{"compound": "Fr2RbScCl6", "space_group": "#225", "method": "HSE06 hybrid DFT", "calculated band gap E_g [eV]": 5.74}
{"compound": "Sr2TaWO6", "space_group": "#225", "method": "HSE06 hybrid DFT", "calculated band gap E_g [eV]": 0.55}
{"compound": "LiTa3Rh4Sb4", "space_group": "#121", "method": "HSE06 hybrid DFT", "calculated band gap E_g [eV]": 1.18}
{"compound": "SmTbEr2N4", "space_group": "#10", "method": "r2SCAN meta-GGA", "remark": "4f levels left out", "calculated band gap E_g [eV]": 0.31}
{"compound": "Fr3MoF8", "space_group": "#121", "method": "r2SCAN+U", "calculated band gap E_g [eV]": 3.11}
{"compound": "C12H28BrN", "space_group": "#82", "method": "r2SCAN+rVV10", "calculated band gap E_g [eV]": 4.69}
{"compound": "Li8NpS6", "space_group": "R-3", "method": "HSE06 hybrid DFT", "calculated band gap E_g [eV]": 2.96}
{"compound": "WMo2Se6", "space_group": "#187", "method": "HSE06 hybrid DFT", "calculated band gap E_g [eV]": 1.48}